First-principles data

According to rev-vdW-DF2, Si2H6 on an otherwise clean Cu(100) surface (coverage 0.99 per nm², reacted: split into 2 × SiH3 (on Cu), 1 Si-Si bond opened) (remark: the same calculation in r2SCAN+rVV10 missed its lab check; other products may be lower) has a reactive adsorption energy from the gas (negative if exothermic) of -1.72 eV.